DFT results

Crystal, Symmetry, System, Theory, Result
monoclinic ordered Hf0.5Ti0.5O2, Pc, -, HSE06, calculated lowest direct band-gap energy E_dir 4.500 eV
orthorhombic GaInLaPd, Cmmm, on the lattice of LaNiInGa, PBEsol, mean nearest-neighbour (NN) spacing 2.657 angstrom; mean Pd-site bond distance (CN = 6) 2.670 angstrom